Task: estimate the r2SCAN meta-GGA result for LaAu₃Sn₂ (Immm, no. 71).
Answer: mean Bader basin volume V_Bader of La 21.4 Å³, mean Bader basin volume V_Bader of Au 25.1 Å³ and mean Bader basin volume V_Bader of Sn 22.2 Å³